DFT results

ωB97M-V/C-PCM//B3LYP-D4 gives the aqueous cleavage of the Si-N bond of Si(SiH3)3-NHSiH3 (a cluster model of silicon-rich nitride) by HF with H3O⁺ (3 more waters included explicitly, 1 mol dm⁻³ etchant with its components already associated, proceeds associatively) (remark: this method missed its lab check; ωB97M-V's Si-N barriers are far below those from measured etch rates) a ΔG‡(25 °C, largest rise from reactants or any earlier minimum) of 11.1 kJ mol⁻¹ and a log10(k_Eyring/s⁻¹) per bond at 25 °C with 1 mol/L pre-associated etchant of 10.8.
ωB97M-V/C-PCM//B3LYP-D4 predicts that the oxidation of the Ge–Si bond in SiGe (modeled by the cluster Ge(SiH3)3-SiH3) by H2O2 combined with HF in aqueous solution (3 additional explicit solvent waters, etchant standard state 1 mol/L, etchant pieces together from the start, non-lowest alternative, single-step oxidation) (remark: this method missed its lab check; ωB97M-V's barriers for Ge and SiGe are far above those from measured etch rates) has a ΔG‡(25 °C, largest rise from reactants or any earlier minimum) of 136.7 kJ mol⁻¹.
ωB97M-V/C-PCM//B3LYP-D4 gives the aqueous cleavage of the Si-H bond of Si-H at a corner of a ten-atom cage cut from silicon and capped with H, as on a (111) face (a cluster model of silicon) by F⁻ with NH4⁺ (3 more waters included explicitly, 1 mol dm⁻³ etchant with its components already associated, proceeds associatively) (remark: this method missed its lab check) a ΔG‡(25 °C, largest rise from reactants or any earlier minimum) of 137.6 kJ mol⁻¹ and a log10(k_Eyring/s⁻¹) per bond at 25 °C with 1 mol/L pre-associated etchant of -11.3.
LC-ωPBE-D3(BJ)/SMD//B3LYP-D4 predicts that Si–C bond cleavage in the low-k organosilicate cluster model Si(OH)F2–CH3 by two HF molecules in aqueous solution (3 additional explicit solvent waters, etchant standard state 1 mol/L, etchant pieces together from the start, second alternative route, associative) (remark: this method missed its lab check) has a ΔG‡(25 °C, largest rise from reactants or any earlier minimum) of 151.2 kJ mol⁻¹.
LC-ωPBE-D3(BJ)/SMD//B3LYP-D4 predicts that the aqueous cleavage of the Ge-Ge bond of GeH-Ge at a corner of a ten-atom cage cut from germanium and capped with H, as on a (111) face (a cluster model of germanium) by HF2⁻ (3 further explicit waters, etchant at 1 mol/L, direct path with no adduct) (remark: this method missed its lab check; rough, as its top isn't a saddle; ωB97M-V's barriers for Ge and SiGe are far above those from measured etch rates) has a ΔG‡(25 °C, largest rise from reactants or any earlier minimum) of 180.8 kJ mol⁻¹ and a log10 of the Eyring rate constant per bond (s⁻¹) at 25 °C and 1 M etchant of -18.9.
ωB97M-V/SMD//B3LYP-D4 predicts that the aqueous cleavage of the Hf-O bond of Hf(OH)3-OTi(OH)3 (a cluster model of doped or mixed HfO2) by HF2⁻ (3 further explicit waters, etchant at 1 mol/L, an alternative to the lowest path found, a path on which the metal first binds the new group) (remark: this method missed its lab check; the metal has fewer neighbors than in many solids, so may react far more easily than its film; the metal may hold too few waters; ωB97M-V's barriers on metals are below measured ones; forms with a further bridge, which can be much lower, were left out) has a ΔG‡(25 °C, largest rise from reactants or any earlier minimum) of 70.7 kJ mol⁻¹.
LC-ωPBE-D3(BJ)/SMD//B3LYP-D4 gives Si(SiH3)2F-H + H2O (aqueous Si–H cleavage, H3PO4-assisted, Si cluster model) (3 additional explicit water molecules, 1 M etchant, associative mechanism) (remark: this method missed its lab check) a ΔG‡(25 °C, largest rise from reactants or any earlier minimum) of 86.6 kJ mol⁻¹ and a log10 of the Eyring rate constant per bond (s⁻¹) at 25 °C and 1 M etchant of -2.4.
r2SCAN-D4/SMD//B3LYP-D4 gives the aqueous oxidation of the In-P bond of In(OH)2(H2O)-PH2 (a cluster model of InP) by Br2 (3 further explicit waters, etchant at 1 mol/L, an alternative to the lowest path found, multistep oxidation) (remark: this method missed its lab check; rough, as a constrained structure stands in for a saddle; the metal has fewer neighbors than in many solids, so may react far more easily than its film; the metal may hold too few waters; ωB97M-V's barriers on metals are below measured ones) a ΔG‡(25 °C, largest rise from reactants or any earlier minimum) of 15.8 kJ mol⁻¹.